Relaxed structures from a DFT study of Si2N2O (Cmc21); sinoite structure, axes c < b < a, in tension along [001]

They can include metastable forms, forms that only their symmetry keeps from distorting, and reference structures, such as a clean host or a free molecule. Many lattices were held, and may come from another functional.

The crystal (Si2N2O), relaxed in r2SCAN with its tensile strain held at 1% and its other strains free:
{"group": "Cmc2_1", "cell": {"a": 8.869, "b": 5.493, "c": 4.902}, "sites": [["N", "8b", 0.2192, 0.1239, 0.8755], ["O", "4a", 0, 0.2095, 0.2667], ["Si", "8b", 0.1774, 0.15, 0.2182]]}

The crystal (Si2N2O), relaxed in r2SCAN with its tensile strain held at 2.5% and its other strains free:
{"group": "Cmc2_1", "cell": {"a": 8.849, "b": 5.489, "c": 4.975}, "sites": [["N", "8b", 0.2212, 0.1232, 0.8784], ["O", "4a", 0, 0.2056, 0.2608], ["Si", "8b", 0.1785, 0.1487, 0.2181]]}

The crystal (Si2N2O), relaxed in r2SCAN with its tensile strain held at 5% and its other strains free:
{"group": "Cmc2_1", "cell": {"a": 8.808, "b": 5.485, "c": 5.096}, "sites": [["N", "8b", 0.2245, 0.1224, 0.883], ["O", "4a", 0, 0.1982, 0.251], ["Si", "8b", 0.1804, 0.1464, 0.2184]]}

The crystal (Si2N2O), relaxed in r2SCAN with its tensile strain held at 7.5% and its other strains free:
{"group": "Cmc2_1", "cell": {"a": 8.765, "b": 5.481, "c": 5.218}, "sites": [["N", "8b", 0.2278, 0.1218, 0.887], ["O", "4a", 0, 0.1901, 0.2418], ["Si", "8b", 0.1822, 0.1441, 0.2191]]}

The crystal (Si2N2O), relaxed in r2SCAN with its tensile strain held at 10% and its other strains free:
{"group": "Cmc2_1", "cell": {"a": 8.714, "b": 5.478, "c": 5.339}, "sites": [["N", "8b", 0.231, 0.1214, 0.8902], ["O", "4a", 0, 0.1809, 0.2329], ["Si", "8b", 0.184, 0.1419, 0.2203]]}

The crystal (Si2N2O), relaxed in r2SCAN with its tensile strain held at 12.5% and its other strains free:
{"group": "Cmc2_1", "cell": {"a": 8.656, "b": 5.484, "c": 5.46}, "sites": [["N", "8b", 0.2346, 0.1213, 0.893], ["O", "4a", 0, 0.1703, 0.224], ["Si", "8b", 0.1859, 0.1392, 0.222]]}

The crystal (Si2N2O), relaxed in r2SCAN with its tensile strain held at 15% and its other strains free:
{"group": "Cmc2_1", "cell": {"a": 8.589, "b": 5.489, "c": 5.582}, "sites": [["N", "8b", 0.2382, 0.1214, 0.8952], ["O", "4a", 0, 0.1591, 0.2149], ["Si", "8b", 0.1877, 0.1366, 0.2244]]}

The crystal (Si2N2O), relaxed in r2SCAN with its tensile strain held at 17.5% and its other strains free:
{"group": "Cmc2_1", "cell": {"a": 8.503, "b": 5.499, "c": 5.703}, "sites": [["N", "8b", 0.2416, 0.1219, 0.8959], ["O", "4a", 0, 0.148, 0.2077], ["Si", "8b", 0.1893, 0.1339, 0.2273]]}

The crystal (Si2N2O), relaxed in r2SCAN with its tensile strain held at 22.5% and its other strains free:
{"group": "Cmc2_1", "cell": {"a": 8.341, "b": 5.52, "c": 5.946}, "sites": [["N", "8b", 0.2485, 0.1222, 0.8942], ["O", "4a", 0, 0.1279, 0.1927], ["Si", "8b", 0.1913, 0.1296, 0.2365]]}

The crystal (Si2N2O), relaxed in r2SCAN with its tensile strain held at 20% and its other strains free:
{"group": "Cmc2_1", "cell": {"a": 8.437, "b": 5.507, "c": 5.824}, "sites": [["N", "8b", 0.2445, 0.1219, 0.8953], ["O", "4a", 0, 0.1397, 0.2004], ["Si", "8b", 0.1903, 0.1322, 0.2315]]}

The crystal (Si2N2O), relaxed in r2SCAN with its tensile strain held at 25% and its other strains free:
{"group": "Cmc2_1", "cell": {"a": 8.283, "b": 5.535, "c": 6.067}, "sites": [["N", "8b", 0.2498, 0.1225, 0.8906], ["O", "4a", 0, 0.125, 0.1897], ["Si", "8b", 0.1912, 0.1286, 0.2416]]}

The crystal (Si2N2O), relaxed in PBEsol with its tensile strain held at 1% and its other strains free:
{"group": "Cmc2_1", "cell": {"a": 8.913, "b": 5.514, "c": 4.915}, "sites": [["N", "8b", 0.2192, 0.1237, 0.8751], ["O", "4a", 0, 0.2105, 0.2677], ["Si", "8b", 0.1773, 0.1502, 0.218]]}

The crystal (Si2N2O), relaxed in PBEsol with its tensile strain held at 2.5% and its other strains free:
{"group": "Cmc2_1", "cell": {"a": 8.894, "b": 5.508, "c": 4.988}, "sites": [["N", "8b", 0.2212, 0.123, 0.8782], ["O", "4a", 0, 0.2065, 0.2617], ["Si", "8b", 0.1784, 0.1489, 0.218]]}

The crystal (Si2N2O), relaxed in PBEsol with its tensile strain held at 5% and its other strains free:
{"group": "Cmc2_1", "cell": {"a": 8.859, "b": 5.499, "c": 5.11}, "sites": [["N", "8b", 0.2246, 0.122, 0.883], ["O", "4a", 0, 0.1991, 0.2514], ["Si", "8b", 0.1802, 0.1469, 0.2183]]}

The crystal (Si2N2O), relaxed in PBEsol with its tensile strain held at 7.5% and its other strains free:
{"group": "Cmc2_1", "cell": {"a": 8.81, "b": 5.495, "c": 5.232}, "sites": [["N", "8b", 0.2279, 0.1214, 0.8871], ["O", "4a", 0, 0.1913, 0.242], ["Si", "8b", 0.1821, 0.1444, 0.2189]]}

The crystal (Si2N2O), relaxed in PBEsol with its tensile strain held at 10% and its other strains free:
{"group": "Cmc2_1", "cell": {"a": 8.759, "b": 5.494, "c": 5.353}, "sites": [["N", "8b", 0.2311, 0.1211, 0.8906], ["O", "4a", 0, 0.1823, 0.233], ["Si", "8b", 0.184, 0.1421, 0.2199]]}

The crystal (Si2N2O), relaxed in PBEsol with its tensile strain held at 12.5% and its other strains free:
{"group": "Cmc2_1", "cell": {"a": 8.701, "b": 5.497, "c": 5.475}, "sites": [["N", "8b", 0.2344, 0.1212, 0.8935], ["O", "4a", 0, 0.1721, 0.2239], ["Si", "8b", 0.1858, 0.1394, 0.2215]]}

The crystal (Si2N2O), relaxed in PBEsol with its tensile strain held at 15% and its other strains free:
{"group": "Cmc2_1", "cell": {"a": 8.636, "b": 5.496, "c": 5.597}, "sites": [["N", "8b", 0.2375, 0.1213, 0.8953], ["O", "4a", 0, 0.1622, 0.2158], ["Si", "8b", 0.1875, 0.1372, 0.2237]]}

The crystal (Si2N2O), relaxed in PBEsol with its tensile strain held at 17.5% and its other strains free:
{"group": "Cmc2_1", "cell": {"a": 8.56, "b": 5.501, "c": 5.718}, "sites": [["N", "8b", 0.2405, 0.1216, 0.8963], ["O", "4a", 0, 0.1526, 0.2082], ["Si", "8b", 0.189, 0.1349, 0.2266]]}

The crystal (Si2N2O), relaxed in PBEsol with its tensile strain held at 20% and its other strains free:
{"group": "Cmc2_1", "cell": {"a": 8.478, "b": 5.509, "c": 5.84}, "sites": [["N", "8b", 0.2435, 0.1221, 0.8964], ["O", "4a", 0, 0.1427, 0.2009], ["Si", "8b", 0.1904, 0.1327, 0.2302]]}

The crystal (Si2N2O), relaxed in PBEsol with its tensile strain held at 22.5% and its other strains free:
{"group": "Cmc2_1", "cell": {"a": 8.395, "b": 5.525, "c": 5.962}, "sites": [["N", "8b", 0.2468, 0.1224, 0.8955], ["O", "4a", 0, 0.1321, 0.1936], ["Si", "8b", 0.1915, 0.1303, 0.2347]]}

The crystal (Si2N2O), relaxed in PBEsol with its tensile strain held at 25% and its other strains free:
{"group": "Cmc2_1", "cell": {"a": 8.316, "b": 5.543, "c": 6.083}, "sites": [["N", "8b", 0.2499, 0.1225, 0.8931], ["O", "4a", 0, 0.1237, 0.1873], ["Si", "8b", 0.1919, 0.1283, 0.2403]]}

The crystal (Si2N2O), relaxed in PBEsol with its tensile strain held at 21.05% and its other strains free:
{"group": "Cmc2_1", "cell": {"a": 8.459, "b": 5.517, "c": 5.891}, "sites": [["N", "8b", 0.2445, 0.1219, 0.8958], ["O", "4a", 0, 0.1396, 0.1982], ["Si", "8b", 0.1906, 0.1321, 0.2321]]}

The crystal (Si2N2O), relaxed in RPBE with its tensile strain held at 1% and its other strains free:
{"group": "Cmc2_1", "cell": {"a": 8.99, "b": 5.569, "c": 4.97}, "sites": [["N", "8b", 0.221, 0.123, 0.8767], ["O", "4a", 0, 0.2067, 0.2636], ["Si", "8b", 0.1778, 0.1493, 0.2185]]}

The crystal (Si2N2O), relaxed in RPBE with its tensile strain held at 2.5% and its other strains free:
{"group": "Cmc2_1", "cell": {"a": 8.969, "b": 5.562, "c": 5.044}, "sites": [["N", "8b", 0.2227, 0.1226, 0.8795], ["O", "4a", 0, 0.2032, 0.2582], ["Si", "8b", 0.1788, 0.1482, 0.2184]]}

The crystal (Si2N2O), relaxed in RPBE with its tensile strain held at 5% and its other strains free:
{"group": "Cmc2_1", "cell": {"a": 8.932, "b": 5.552, "c": 5.167}, "sites": [["N", "8b", 0.2255, 0.1219, 0.8837], ["O", "4a", 0, 0.1968, 0.2492], ["Si", "8b", 0.1805, 0.1463, 0.2188]]}

The crystal (Si2N2O), relaxed in RPBE with its tensile strain held at 7.5% and its other strains free:
{"group": "Cmc2_1", "cell": {"a": 8.885, "b": 5.549, "c": 5.29}, "sites": [["N", "8b", 0.2283, 0.1216, 0.8873], ["O", "4a", 0, 0.1902, 0.2405], ["Si", "8b", 0.1822, 0.144, 0.2195]]}

The crystal (Si2N2O), relaxed in RPBE with its tensile strain held at 10% and its other strains free:
{"group": "Cmc2_1", "cell": {"a": 8.838, "b": 5.548, "c": 5.413}, "sites": [["N", "8b", 0.231, 0.1214, 0.8901], ["O", "4a", 0, 0.1826, 0.2324], ["Si", "8b", 0.1838, 0.1419, 0.2207]]}

The crystal (Si2N2O), relaxed in RPBE with its tensile strain held at 12.5% and its other strains free:
{"group": "Cmc2_1", "cell": {"a": 8.784, "b": 5.55, "c": 5.536}, "sites": [["N", "8b", 0.2336, 0.1215, 0.8923], ["O", "4a", 0, 0.1749, 0.2247], ["Si", "8b", 0.1853, 0.1397, 0.2224]]}

The crystal (Si2N2O), relaxed in RPBE with its tensile strain held at 15% and its other strains free:
{"group": "Cmc2_1", "cell": {"a": 8.735, "b": 5.546, "c": 5.659}, "sites": [["N", "8b", 0.2356, 0.1216, 0.8933], ["O", "4a", 0, 0.1675, 0.2183], ["Si", "8b", 0.1866, 0.1383, 0.2246]]}

The crystal (Si2N2O), relaxed in RPBE with its tensile strain held at 17.5% and its other strains free:
{"group": "Cmc2_1", "cell": {"a": 8.68, "b": 5.556, "c": 5.782}, "sites": [["N", "8b", 0.2379, 0.1217, 0.8933], ["O", "4a", 0, 0.1604, 0.2115], ["Si", "8b", 0.1877, 0.1365, 0.2279]]}

The crystal (Si2N2O), relaxed in RPBE with its tensile strain held at 22.5% and its other strains free:
{"group": "Cmc2_1", "cell": {"a": 8.566, "b": 5.58, "c": 6.028}, "sites": [["N", "8b", 0.2426, 0.1216, 0.8901], ["O", "4a", 0, 0.1463, 0.1994], ["Si", "8b", 0.1892, 0.1334, 0.2372]]}

The crystal (Si2N2O), relaxed in RPBE with its tensile strain held at 21.25% and its other strains free:
{"group": "Cmc2_1", "cell": {"a": 8.595, "b": 5.573, "c": 5.966}, "sites": [["N", "8b", 0.2414, 0.1216, 0.8913], ["O", "4a", 0, 0.1497, 0.2023], ["Si", "8b", 0.1889, 0.1341, 0.2345]]}

The crystal (Si2N2O), relaxed in RPBE with its tensile strain held at 20% and its other strains free:
{"group": "Cmc2_1", "cell": {"a": 8.626, "b": 5.567, "c": 5.905}, "sites": [["N", "8b", 0.2402, 0.1216, 0.8922], ["O", "4a", 0, 0.1535, 0.2054], ["Si", "8b", 0.1885, 0.135, 0.2321]]}
